| formula | case | theory | O 2p character of the excess-electron orbital in the relaxed anion [%] | √⟨r²⟩ of the excess-electron orbital at the anion's equilibrium structure [Å] |
|---|---|---|---|---|
| gaseous OH | name: hydroxyl radical | ωB97M-V//ωB97X-D3(BJ) | 97 | 1.0 |